* MgLa2Ga2, (100) film, about 8 Å thick (on the ordered crystal's own axes), with Sn for the outermost Ga: vdW-DF-cx density of states within about 0.2 eV of the Fermi level 0.905 states/eV per atom
* Hg2Zn5S6Se [P1]: DFT-PBEsol calculated widest gap near the Fermi level 0.748 eV, calculated gap between filled and empty levels 0.748 eV
* chromium platinum boride Cr2Pt6B, film, in (111) orientation,, ca. 14 Å thick, in the ordered crystal's own setting, outermost Cr sites occupied by Mo: DFT-HSE06 density of states within about 0.2 eV of the Fermi level 0.296 states/eV per atom, spin polarisation near the Fermi level 63.58 %, largest spin moment on one atom 3.674 μB
* magnesium scandium tin oxide MgSc2SnO6, film, in (10-10) orientation,, ca. 9 Å thick, in the ordered crystal's own setting: SOGGA ionization energy 5.3 eV
* indium gallium arsenide InGa2As3 [Pmm2], neutral V(Ga) defect (site 2 of 3), 24 atoms per supercell: DFT-HSE06 calculated widest gap near the Fermi level 0.250 eV, calculated gap between filled and empty levels 0.000 eV
* molybdenum tin oxide MoSn2O6 [P42/mnm], (001) surface plane, film thickness 19.4 Å: DFT-r2SCAN work function 4.3 eV
* Hf3ZrSe6Te2 [Cm]: HSE06+D3 calculated band gap 0.5 eV
* rubidium iridium oxide Rb4IrO4 [I4/m]: HISS (remark: not the ground state) net moment 0.3 μB/atom
* Rb2K2LiAgAs2 [P-1]: DFT-PBEsol shear modulus (Hill average) 9.74 GPa, Young's modulus (Hill average) 24.97 GPa, highest zone-centre vibration of the computed cell 446.5 cm⁻¹, energy of mixing from RbKLiAs and RbKAgAs in the P21/m structure -10.80 meV/atom, Poisson's ratio (Hill average) 0.282, longitudinal speed of sound in a polycrystal 3.040 km/s
* NiAgCu4 intermetallic [P-3m1], (11-20) surface plane, film thickness 7.8 Å: DFT-r2SCAN surface energy 1.5 J/m2
* Nb5Mo4Cu intermetallic [P4/mmm], (101) surface plane, film thickness 9.4 Å: DFT (LDA) density of states within about 0.2 eV of the Fermi level 1.051 states/eV per atom
* magnesium metasilicate post-perovskite [Cmcm], (110) surface plane, film thickness 7.7 Å: DFT-HSE06 mean distance to the nearest neighbour 1.755 Å, distance between the film's outermost nuclei 7.019 Å, shortest distance between two atoms 1.661 Å
* CsC2N5 [C2/c], Al(C) defect (2-fold site), 1 out of 8: r²SCAN+rVV10 calculated widest gap near the Fermi level 1.274 eV, calculated gap between filled and empty levels 1.274 eV
* barium gold germanide BaAuGe [P213], Cd(Au) defect, 1 out of 8: SOGGA density of states within about 0.4 eV of the Fermi level 0.485 states/eV per atom
* tin zinc selenide SnZnSe2 [P63mc], atomically thin sheet, 1 monolayer: r²SCAN+D3(BJ) mean distance to the nearest neighbour 2.546 Å, height between the outermost atoms 4.873 Å, lattice constant a 3.981 Å
* TiAl2 intermetallic [P63/mmc], Mn(Ti) defect, 1 out of 12: PET-OMat-S (machine-learned potential) substitution energy 1.6 eV
* Mo3IrPt2 [P2/m]: r²SCAN+SOC density of states within about 0.4 eV of the Fermi level 0.566 states/eV per atom
* potassium manganese mercury chloride K2MnHgCl6 [P-1]: DFT-PBEsol (remark: not the ground state) volume 25 Å³/atom
* AgF2H [R-3m], (11-20) surface, 3.7 Å film: HSE06@PBE ionization energy 8.0 eV
* AgCuAu2Sn2 intermetallic [Cmme], (010) surface plane, film thickness 13.3 Å: DFT-HSE06 density of states within about 0.2 eV of the Fermi level 0.337 states/eV per atom
* LiAuC2 [P-6m2], (11-20) surface, 9.4 Å film: DFT-HSE06 electron affinity 4.4 eV
* V4AlGa [Cmmm]: DFT-PBEsol density of states within about 0.4 eV of the Fermi level 0.965 states/eV per atom, energy of mixing from V2Ga and V2Al in the I4/mmm structure 5.627 meV/atom
* LaIrSn [P31m], As substituting for Sn, 1 in 9: DFT-r2SCAN lattice constant a 7.506 Å, lattice constant c 4.204 Å, mean distance from the doped site to its 12 nearest neighbours 3.145 Å, change in volume per atom -1.088 %
* CdZn4Se3Te2 [Imm2], (010) surface plane, film thickness 6.3 Å: DFT-r2SCAN ionization energy 5.3 eV